DFT results

crystal	space group	functional	result
Cs$_3$Ca$_2$I$_2$Cl$_5$	I4/mmm, No. 139	r²SCAN+rVV10	hole mass (in the ab plane) 1.7 m_e
Ca$_2$CePuN$_4$	P2/m, No. 10	HSE06	calculated band gap 1.4 eV
Hf$_2$VRh	P4/mmm, No. 123	r2SCAN	formation energy -0.5 eV/atom
Cr$_6$GaSi	Pm-3, No. 200	r2SCAN	states at the Fermi level 0.42 per eV per atom